Calculated properties

We ran LAK on TiZn2 in P63/mmc and found that its DOS within ~0.4 eV of E_F is 0.441 states/eV per atom, its spin polarisation of the electronic states near the Fermi level is -5.27 % and its max. atomic spin moment m_s is 1.008 μB.
When NiAu in P-6m2 is calculated with PBE, the E_form is 0.23 eV atom⁻¹.